Simulation summary

Calculations on the reaction MoOCl3* → MoOCl2* + Cl* on Mo(111) with r2SCAN+rVV10//rev-vdW-DF2 (remark: the same calculation in rev-vdW-DF2 missed its lab check; it probably has a faster way to split; no saddle, as the path falls straight to the products; a reactant or product has no intact minimum; further bonds break past the saddle) yield an energy of the proposed path's top relative to the gas-phase reactant of -6.74 eV. With rev-vdW-DF2, we obtain for Al(C<sub>2</sub>H<sub>5</sub>)<sub>3</sub>* → Al(C<sub>2</sub>H<sub>5</sub>)<sub>2</sub>* + C<sub>2</sub>H<sub>5</sub>* on Al/Ir-terminated IrAl(110) (remark: this method missed its lab check; it probably has a faster way to split; no saddle, as the path falls straight to the products; the top lies below the separated reactants or products) an energy of the proposed path's top relative to the gas-phase reactant of -2.08 eV. Calculations on the surface step SiH<sub>3</sub>OC(CH<sub>3</sub>)(CHC(CH<sub>3</sub>)(O))* → SiH<sub>2</sub>OC(CH<sub>3</sub>)(CHC(CH<sub>3</sub>)(O))* + H* on the Ni(111) surface with rev-vdW-DF2 (remark: this method missed its lab check; it probably has a faster way to split; no saddle was found on the path; further bonds break past the saddle) yield an energy of the proposed path's top relative to the gas-phase reactant of -0.80 eV. With RPBE//rev-vdW-DF2, we obtain for the surface reaction SiH<sub>2</sub>F<sub>2</sub>_ads → SiHF<sub>2</sub>_ads + H_ads on single-crystal Ru(0001) (remark: it probably has a faster way to split; no saddle was found on the path; a reactant or product has no intact minimum) an energy of the proposed path's top relative to the gas-phase reactant of 0.16 eV. Calculations on RhCl(CO)<sub>2</sub>* → Rh(CO)<sub>2</sub>* + Cl* on Rh(111) precovered with 6.0 Cl/nm² (1.01 nm² cell) with RPBE//rev-vdW-DF2 (remark: any barrier to entering the layer is left out; no saddle, and the path may rise further) yield an energy of the proposed path's top relative to the gas-phase reactant of 1.57 eV. With rev-vdW-DF2, we obtain for chlorine transfer from adsorbed SiCl<sub>2</sub>I<sub>2</sub> to the Si-terminated TiSi(210) surface (b < c < a setting) to form adsorbed SiClI<sub>2</sub> (remark: this method missed its lab check; it probably has a faster way to split; no saddle was found on the path) an energy of the proposed path's top relative to the gas-phase reactant of -1.90 eV. Calculations on the splitting of an adsorbed Si<sub>2</sub>H<sub>6</sub> molecule into 2 SiH<sub>3</sub> adspecies on Co/Si-terminated CoSi<sub>2</sub>(110) with RPBE//rev-vdW-DF2 (remark: it probably has a faster way to split; no saddle was found on the path; a reactant or product has no intact minimum) yield an energy of the proposed path's top relative to the gas-phase reactant of 0.15 eV. With rev-vdW-DF2, we obtain for the reaction Al(CH3)3* → Al(CH3)2* + CH3* on Al/Ni-terminated NiAl(110) precovered with 8.5 CO per nm² (0.94 nm² cell) (remark: this method missed its lab check on clean surfaces' barriers; the barrier may be far too high, as the top wasn't joined to the reactant; any barrier to entering the layer is left out; no saddle, as the path falls straight to the products) an energy of the proposed path's top relative to the gas-phase reactant of -0.10 eV. With rev-vdW-DF2, we obtain for Al(CH<sub>3</sub>)<sub>2</sub>Br(ads) → Al(CH<sub>3</sub>)Br(ads) + CH<sub>3</sub>(ads) on W(110) (remark: this method missed its lab check; no saddle, as the path falls straight to the products; a reactant or product has no intact minimum) an energy of the proposed path's top relative to the gas-phase reactant of -2.57 eV. With optB88-vdW//rev-vdW-DF2, we obtain for the surface step SiH<sub>3</sub>OC(CH<sub>3</sub>)(CHC(CH<sub>3</sub>)(O))* → SiH<sub>2</sub>OC(CH<sub>3</sub>)(CHC(CH<sub>3</sub>)(O))* + H* on the Ir(111) surface (remark: the same calculation in rev-vdW-DF2 missed its lab check; the barrier may be far too high, as the path may not begin at the reactant's lowest pose; it probably has a faster way to split; no saddle was found on the path; further bonds break past the saddle) an energy of the proposed path's top relative to the gas-phase reactant of -1.00 eV. Calculations on the reaction Al(CH3)3* → Al(CH3)2* + CH3* on Al-terminated RuAl(100) precovered with 22.3 Ru per nm² (1.07 nm² cell) with r2SCAN+rVV10//rev-vdW-DF2 (remark: the same calculation in rev-vdW-DF2 missed its lab check on clean surfaces' barriers; the program warned about an electronic state; the layer is metastable; no saddle was found on the path) yield an energy of the proposed path's top relative to the gas-phase reactant of -3.83 eV and an energy of the proposed path's top less that on the clean surface, both relative to the gas of -3.24 eV. Calculations on the elementary step I2* → 2 I* on Al<sub>3</sub>Sc(111) with mixed Al/Sc termination with r2SCAN+rVV10//rev-vdW-DF2 (remark: the same calculation in rev-vdW-DF2 missed its lab check; no saddle, as the path falls straight to the products; a reactant or product has no intact minimum) yield an energy of the proposed path's top relative to the gas-phase reactant of -1.76 eV. With rev-vdW-DF2, we obtain for the reaction Br2* → 2 Br* on Mo/Si-terminated tetragonal MoSi2(110) (remark: this method missed its lab check; no saddle, as the path falls straight to the products; a reactant or product has no intact minimum) an energy of the proposed path's top relative to the gas-phase reactant of -3.45 eV. Calculations on Si<sub>3</sub>H<sub>8</sub>(ads) → SiH<sub>3</sub>SiH<sub>2</sub>SiH<sub>2</sub>(ads) + H(ads) on CoSi(100) with mixed Co/Si termination with r2SCAN+rVV10//rev-vdW-DF2 (remark: the same calculation in rev-vdW-DF2 missed its lab check; it probably has a faster way to split; no saddle was found on the path; the slab's lower magnetic state isn't used) yield an energy of the proposed path's top relative to the gas-phase reactant of -3.67 eV. With RPBE//rev-vdW-DF2, we obtain for the reaction SiCl3I* → SiCl3* + I* on Sc/Si-terminated ScSi(010) (axes c < a < b) (remark: it probably has a faster way to split; no saddle, as the path falls straight to the products; a reactant or product has no intact minimum) an energy of the proposed path's top relative to the gas-phase reactant of -2.13 eV. Calculations on the elementary reaction SiH<sub>2</sub>I<sub>2</sub>* → SiHI<sub>2</sub>* + H* on the Si-terminated (111) surface of C54-phase TiSi<sub>2</sub> at a preadsorbed Ti coverage of 17.6 nm⁻² (1.36 nm² cell) with rev-vdW-DF2 (remark: this method missed its lab check on clean surfaces' barriers; no saddle, as the path falls straight to the products; a reactant or product has no intact minimum; further bonds break past the saddle) yield an energy of the proposed path's top relative to the gas-phase reactant of -4.59 eV. With optB88-vdW//rev-vdW-DF2, we obtain for the reaction Al(CH3CH(CH2)CH3)2(CH2CHCH2)* → Al(CH3CH(CH2)CH3)2* + CH2CHCH2* on Al/Rh-terminated RhAl(110) (remark: the same calculation in rev-vdW-DF2 missed its lab check; the barrier may be far too high, as the path may not begin at the reactant's lowest pose; the path may not begin at the reactant's pose; no saddle was found on the path) an energy of the proposed path's top relative to the gas-phase reactant of -2.25 eV. Calculations on the reaction HCl* → Cl* + H* on N-terminated ε-TaN(10-11) with r2SCAN+rVV10//rev-vdW-DF2 (remark: the same calculation in rev-vdW-DF2 missed its lab check; no saddle, as the path falls straight to the products; a reactant or product has no intact minimum) yield an energy of the proposed path's top relative to the gas-phase reactant of -1.05 eV. With optB88-vdW//rev-vdW-DF2, we obtain for decomposition of adsorbed Al(CH3)Cl2 to adsorbed AlCl2 and adsorbed CH3 on the Co(0001) surface (remark: the same calculation in rev-vdW-DF2 missed its lab check; no saddle, as the path falls straight to the products; a reactant or product has no intact minimum) an energy of the proposed path's top relative to the gas-phase reactant of -1.31 eV. Calculations on the surface reaction O<sub>2</sub>(ads) → 2 O(ads) on Si-terminated WSi<sub>2</sub>(112) (tetragonal phase) with RPBE//rev-vdW-DF2 (remark: it probably has a faster way to split; no saddle, as the path falls straight to the products; a reactant or product has no intact minimum) yield an energy of the proposed path's top relative to the gas-phase reactant of -2.24 eV. Calculations on dissociation of adsorbed I2 into 2 I adatoms on the Al-terminated Al<sub>3</sub>Ti(110) surface with r2SCAN+rVV10//rev-vdW-DF2 (remark: the same calculation in rev-vdW-DF2 missed its lab check; no saddle, as the path falls straight to the products; a reactant or product has no intact minimum) yield an energy of the proposed path's top relative to the gas-phase reactant of -2.84 eV. Calculations on HBr* → Br* + H* on N/Ti-terminated TiN(100) with rev-vdW-DF2 (remark: this method missed its lab check; no saddle was found on the path; a reactant or product has no intact minimum) yield an energy of the proposed path's top relative to the gas-phase reactant of -0.30 eV.